First-principles data

F/AlN(0001) at θ = 0.75 F per surface Al, surface Al atom (bonded to 3 N and F; 1.8 Å below the adsorbate-free surface's top heavy atom) beside intact adsorbed WF6, 1.00 nm⁻² coverage | r2SCAN on r2SCAN+rVV10 geometries (remark: the slab has an unscreened polarization field; a bond of the surface opens) | Bader charge of Al (ground state) 2.43 e | Bader charge of Al (with the core hole, counting its charge) 2.69 e